Task: estimate the HSE result for BeGeAsP [Cc].
Answer: calculated direct gap Eg^dir 1.73 eV

Q: What does HSE06+D3 give for GaInS3 [Cmc21]?
A: The magnetization M is 0.0 μ_B/atom.

Q: What does r²SCAN give for Al6WGe [Pm-3]?
A: The volume per atom is 16 Å3/atom.

Q: What does the study of adsorption in HSE06 (starting from r2SCAN's structures) give for the (100) surface of Ca4Sb2Te [I-42d] (remark: at this coverage)?
A: The DFT-HSE06 adsorption energy of atomic hydrogen is 0.91 eV.